When copper(I) perrhenate (I-4) is calculated with DFT-HSE06, the formation energy from the elements is -1.2 eV atom⁻¹. When Al2GaSbAs2 (P1) is calculated with DFT-r2SCAN, the formation energy from the elements is -0.4 eV atom⁻¹.